First-principles data

We ran r2SCAN meta-GGA on a neutral C antisite on the N site in C2Hf3N2Ti (No. 123) (32-atom cell, from the pure elements) and found that its formation enthalpy is 1.52 eV.

We ran HSE06 hybrid DFT on a neutral Ga vacancy defect (7-fold site) in Ga6HfV6 (No. 71) (26-atom cell, from the pure elements) (remark: doubtful: it includes the strain energy of another functional's geometry) and found that its formation enthalpy is 2.75 eV.